DFT results

Compound  Symmetry  System  Theory  Remark  Result
gas-phase dissociation MoCpH⁺ → MoH⁺ + Cp  -  -  ωB97M-V//ωB97X-D3(BJ)  not checked against measurements  dissociation energy at 0 K 4.28 eV
O-site Cl dopant in a-InGaZnO₄  -  O site originally coordinated by Ga (1.92 Å) and three Zn (1.94, 1.99, 2.06 Å), E_F at the CBM, referenced to ½Cl₂ and ½O₂  HSE06 hybrid DFT  a learned potential made the glass; not checked against measurements; one site in one model  formation energy (charge +1) 1.68 eV; formation energy (charge -1) 4.05 eV
single gas-phase pair of neutral Al and Ni atoms  -  putative electronic ground state  scalar-relativistic r2SCAN  -  highest occupied orbital energy (1.1 Å apart) -3.73 eV; highest occupied orbital energy (1.2 Å apart) -3.81 eV; highest occupied orbital energy (1.3 Å apart) -3.93 eV; highest occupied orbital energy (1.4 Å apart) -4.06 eV; highest occupied orbital energy (1.5 Å apart) -4.17 eV; highest occupied orbital energy (1.6 Å apart) -4.26 eV
MoO(CH₃)Cl* → Mo(CH₃)Cl* + O* on Mo(110)  -  -  harmonic transition-state theory on rev-vdW-DF2  this method missed its lab check on barriers  log10 of the forward rate constant in s⁻¹ (200 °C) 10.2; log10 of the forward rate constant in s⁻¹ (300 °C) 10.8; log10 of the forward rate constant in s⁻¹ (400 °C) 11.2; log10 of the backward rate constant in s⁻¹ (300 °C, per site at unit coverages) 4.2
low-density a-SiO₂  -  one HF molecule, at the migration bottleneck of one glass model, centred 2.9 Å from the nearest atom before gas insertion, tightest contact 2.25 Å from guest H to host O  rev-vdW-DF2 on r2SCAN+rVV10 geometries  not checked against measurements; the glass is a bond-switching model; a lower path may be missing  barrier to permeation (highest point of the easiest path through the glass, relative to the free gas) -0.17 eV; barrier to diffusion (highest point of the easiest path through the glass, relative to the lowest site) 0.23 eV
the aqueous cleavage of the Si-O bond of Si(CH3)2(OH)-OSi(OH)3 (a cluster model of a low-k organosilicate) by H3PO4  -  3 further explicit waters, etchant at 1 mol/L, direct path with no adduct  r2SCAN-D4/SMD//B3LYP-D4  this method missed its lab check; the change with temperature is unreliable  log10 of the Eyring rate per bond in s⁻¹ (80 °C, 1 mol/L of etchant) -2.2; log10 of the Eyring rate per bond in s⁻¹ (160 °C, 1 mol/L of etchant) -1.4
12.5 cation% Ge-substituted m-phase ZrO₂ (P21/c) with sequential dopant filling of contiguous cation layers stacked along the a direction of the polar phase  -  no external stress, supercell composition Zr₂₈Ge₄O₆₄  r2SCAN meta-GGA  -  mean static permittivity (at fixed strain) 20.4; lowest principal static permittivity (at fixed strain) 16.9; middle principal static permittivity (at fixed strain) 21.2; highest principal static permittivity (at fixed strain) 23.0
Cu₃Al  Pmmn  carbon in an interstitial position (Cᵢ), with b the longer of the a and b axes  r2SCAN meta-GGA  -  relaxation volume (192-site supercell) 9.9 Å³; distance from the defect atom to the nearest Cu atom 1.94 Å; Bader charge of the C defect atom -1.96 e
gas-phase cleavage of AlH₂(SH)⁺ into AlH₂ and SH with charge retention on SH  -  -  ωB97M-V//ωB97X-D3(BJ)  not checked against measurements  dissociation energy at 0 K 4.86 eV
the gas-phase dissociation S(OH)2⁺ → S(OH) + OH⁺  -  -  ωB97M-V//ωB97X-D3(BJ)  not checked against measurements  dissociation energy at 0 K 7.36 eV
atomic H adsorbed on Si-terminated tetragonal MoSi2(112) precovered with 14.5 O per nm²  -  1.24 nm² cell  rev-vdW-DF2  the surface itself rearranges; the layer has a lower arrangement that the search missed; may include a further rebuilding of the surface  net Bader charge on the adsorbate -0.65 e; work function change on adsorption -0.12 eV; highest harmonic wavenumber of the adsorbate 1835 cm-1
a-HfO₂ with OH coverage of 6.7 nm⁻²  -  C atom (bonded to H and 2 N; C-N 1.33 to 1.35 Å) of intact adsorbed 1,2,4-triazole, surface coverage 0.84 nm⁻²  r2SCAN ΔSCF on r2SCAN+rVV10 geometries  its lab check passed, but had no case like this; one small patch, and a learned potential made the glass; less sure, as electrons probably drifted into a level that the hole pulls down  core-level C 1s binding energy (from the vacuum level of the adsorbate-free surface, calibrated to one measured line) 291.26 eV
the reaction Al(N(CH3)2)(Cp)* → Al(N(CH3)2)* + (Cp)* on Al-terminated γ-TiAl(110)  -  -  RPBE//rev-vdW-DF2  -  activation barrier from the adsorbed reactant 0.68 eV
single gas-phase pair of neutral Cl and Mo atoms  -  lowest electronic state obtained, classical binary collision, repulsive part of the potential only, energy in the centre-of-mass frame  scalar-relativistic Hartree-Fock  not checked against measurements  momentum-transfer cross section (at 100 eV) 4.05 Å²; momentum-transfer cross section (at 300 eV) 2.44 Å²; momentum-transfer cross section (at 1000 eV) 1.23 Å²; momentum-transfer cross section (at 3000 eV) 0.588 Å²
parallel bilayer of SnS2 on HfS2 in AbC CaB stacking  -  stacking written from the bottom layer up, anion sites capitalized, lattice mismatch fully accommodated by strain  optB86b-vdW  not checked against measurements  electrostatic potential step (vacuum above minus below) 90.4 mV
LuAu₃  Pmmn  crystal structure from r2SCAN, cell edges a, c, b in order of increasing length  LAK  -  ballistic conductance per area (across the (001) plane) 0.416 ×10¹⁵ S/m²; ballistic conductance per area (across the (100) plane) 0.520 ×10¹⁵ S/m²; ballistic conductance per area (across the (010) plane) 0.554 ×10¹⁵ S/m²; ballistic conductance per area (across the (110) plane) 0.527 ×10¹⁵ S/m²; ballistic conductance per area (across the (101) plane) 0.492 ×10¹⁵ S/m²; ballistic conductance per area (across the (011) plane) 0.508 ×10¹⁵ S/m²
Pt(CH3C(O)CHC(CH2)O) adsorbed on Si-terminated PtSi(011) (axes b < a < c)  -  -  rev-vdW-DF2  -  longest C-O bond length within the adsorbate 1.36 Å
homogeneous gas reaction in which RhCl(CO) oxidatively adds H₂ to afford RhH₂Cl(CO)  -  -  r2SCAN-D4//ωB97X-D3(BJ)  the same calculation in ωB97M-V missed its lab check on transition metals' reaction enthalpies  reaction enthalpy at 298 K -147.4 kJ/mol
sinoite (Si₂N₂O)  -  tin in an interstitial position (Snᵢ), minimum-energy geometry along the jump path  GGA-PBEsol  not checked against measurements  relaxation volume (charge +2, Fermi level at the valence band top) 5.5 Å³; relaxation volume (charge +2, Fermi level at the conduction band bottom) 26.3 Å³
β-Si3N4  P63/m  interstitial O, charge +1, C1 symmetry  RPBE at r2SCAN's lattice  -  bond length O-N (at the defect) 1.340 Å
wurtzite GaN  P63mc  interstitial Ga, in its lowest form at each charge  DD-r2SCAN  not checked against measurements  transition level above valence band (+3/+2) 2.15 eV; pressure coefficient of the transition level's height above the valence band (+3/+2) 18 meV/GPa; pressure coefficient of the transition level's depth below the conduction band (+3/+2) 19 meV/GPa
beta-Ga2O3  C2/m  N on O's site next to a vacancy of O, charge +2, spin 1/2, on the O site with 4 Ga at a mean 2.01 Å and the O site with 3 Ga at a mean 1.87 Å, about C1 symmetry, nucleus: Ga with 3 O at 1.84 to 1.87 Å and 1 N at 1.89 Å, 1.89 Å from the atom with the most spin  r2SCAN on HSE06 geometries  -  quadrupole coupling eQVzz/h of ⁶⁹Ga 13.1 MHz; net spin on the atom (in its Voronoi cell) -0.003 electrons
CH₃CCHCCH₃(ads) → CH₃CCHCCH₂(ads) + H(ads) on Al₃Sc(111) with mixed Al/Sc termination  -  -  harmonic transition-state theory on optB88-vdW//rev-vdW-DF2  the same calculation in rev-vdW-DF2 missed its lab check on barriers  log10 of the forward rate constant in s⁻¹ (200 °C) 4.0; log10 of the forward rate constant in s⁻¹ (300 °C) 5.6; log10 of the forward rate constant in s⁻¹ (400 °C) 6.6; log10 of the backward rate constant in s⁻¹ (300 °C, per site at unit coverages) 8.2
HfZrO4  P21  Cu on Zr's site, an ordered alloy  r2SCAN meta-GGA  the spin is unsure  local moment on the Cu atom (charge +2, in its PAW sphere) 0.33 μB; local moment on the Cu atom (charge +1, in its PAW sphere) 0.91 μB; local moment on the Cu atom (charge -1, in its PAW sphere) 0.91 μB; local moment on the Cu atom (charge -2, in its PAW sphere) 0.67 μB